Calculated properties

Compound, Case, Theory, Remark, "ETS − EIS, with the adsorbed reactant as initial state [eV]", ΔETS relative to the clean surface (gas-phase reference for both) [eV]
reaction Rh(EtCp)(chd)* → Rh(cyclo[C(CHCH3)CHCHCHCH])(chd)* + H* on Rh(111) precovered with 7.6 CO per nm², "1.57 nm² cell, chd: 1,3-cyclohexadiene", r2SCAN+rVV10//rev-vdW-DF2, the same calculation in rev-vdW-DF2 missed its lab check on clean surfaces' barriers; the slab's lower magnetic state isn't used, 0.41, -0.68